Simulation summary

| compound | symmetry | case | method | electronic density of states near the Fermi level (within about 0.4 eV) [states/eV per atom] |
|---|---|---|---|---|
| C15 CaAl2 | Fd-3m | neutral Al vacancy, 24-atom cell | LAK | 0.443 |
| Mg5Al3 | Amm2 | - | PBE+D3 | 0.431 |
| orthorhombic ZrTi₂TaSi₈ | Pmm2, #25 | point defect Sb_Si (site 4 of 8), 6.25% Sb substitution | DFT-r2SCAN | 0.372 |
| C15 HfNi2 | Fd-3m | - | DFT (LDA) | 0.774 |